tetragonal Ba2MnO4S2U (I4/mmm) / DFT-HSE06 (remark: doubtful: it includes the strain energy of another functional's geometry) / enthalpy of mixing ΔH_mix from the Fm-3m end members Ba2UMnO6 and Ba2UMnS6: 4.625 meV per atom